α-cristobalite SiO2(101) surface with 4.9 single silanol groups per nm², band of the Si-O stretch of OH bonded to In and Si (one mode per cell) at the reacting site after the step In-O-H* + HfCl4 → In-O-HfCl3* + HCl (earlier: InMe3 binds at O-H and loses Me as CH4, then H2O replaces the grafted group's Me with OH, releasing CH4 (twice)), slab model with a cell area of 1.6 nm²; DFT (PBEsol) (remark: another conformer than in r2SCAN+rVV10; the product may have lower forms); ⟨d⟩ of the stretching bonds 1.669 Å
a-InGaZnO4 surface at a coverage of 6.9 OH/nm², band of the W-F stretch of F bonded to W (mixed with the bend of OH bonded to two Zn; the lower in wavenumber of 2 such; one mode per cell) at the reacting site before the step O-H* + O-WF5* → (O)2WF4* + HF (earlier: WF6 binds at O-H and loses F as HF), slab model with a cell area of 1.2 nm²; rev-vdW-DF2 (remark: one small patch, and a learned potential made the glass); ⟨d⟩ of the stretching bonds 1.924 Å
otherwise H-covered Si(001)-2×1, band of the Si-Cl stretch of Cl bonded to Si (one mode per cell) at the reacting site before the step Cl* + H* → HCl(g) (with both atoms from the first of two neighbouring top atoms that aren't dimerised (SiH-Cl and GeH-H); each site atom also has an outer H), 2.4 nm² cell; r2SCAN+rVV10; ⟨d⟩ of the stretching bonds 2.072 Å; bond-projected interatomic force constant in Cartesian coordinates 13.7 eV/Å²
hydroxylated monoclinic HfO2(-111) slab carrying 2.3 bridging and 2.3 terminal OH groups per square nanometer, band of the S-O stretch of O bonded to S (one mode per cell) at the reacting site after the step OH* + MeSO3H → O3SMe* + H2O, slab model with a cell area of 1.3 nm²; r2SCAN+rVV10 (remark: the product may have lower forms); ⟨d⟩ of the stretching bonds 1.444 Å; bond-projected interatomic force constant in Cartesian coordinates 52.6 eV/Å²
hydrogen-terminated Si0.5Ge0.5(100) (2×1 reconstruction, one hydrogen atom at each end of every dimer), band of the N-C stretch of CH3 bonded to N (mixed with the C-C stretch of CH3 bonded to C; 3 modes per cell) at the reacting site after the step Si-H* + Hf(NEtMe)4 → Si-Hf(NEtMe)3* + HNEtMe, slab model with a cell area of 1.2 nm²; r2SCAN+rVV10 (remark: one random arrangement of the alloy; the product may have lower forms); ⟨d⟩ of the stretching bonds 1.453 Å; bond-projected interatomic force constant in Cartesian coordinates 19.5 eV/Å²; band composition (share of the assigned motion) 39 %
β-Si3N4(0001) functionalized with NH2 at 6.0/nm² and NH at 6.0/nm², band of the symmetric Si-C stretch of CH3 bonded to Si (mixed with the symmetric Si-N stretch of NH bonded to two Si; 2 modes per cell) at the reacting site after the step N-H* + SiMe3(NMe2) → N-SiMe2(NMe2)* + CH4, slab model with a cell area of 1.5 nm²; rev-vdW-DF2 (remark: the product may have lower forms); ⟨d⟩ of the stretching bonds 1.883 Å